Simulation summary

Task: estimate the r²SCAN result for Ag in an interstitial position in monoclinic hafnium oxide (charge +3) (remark: such values missed their lab check, which had only other elements; the frozen core may make Hf's shifts 10 to 20% too large).
Answer: Hf 4f core-electron binding energy shift ΔCEBE referenced to defect-free bulk (initial-state model, mean of 2 atoms at a distance of 2.6 Å from the defect centre) 0.80 eV, Hf 4f core-electron binding energy shift ΔCEBE referenced to defect-free bulk (initial-state model, mean of 2 atoms at a distance of 3.0 Å from the defect centre) 0.88 eV and Hf 4f core-electron binding energy shift ΔCEBE referenced to defect-free bulk (initial-state model, mean of 2 atoms at a distance of 3.3 Å from the defect centre) 0.64 eV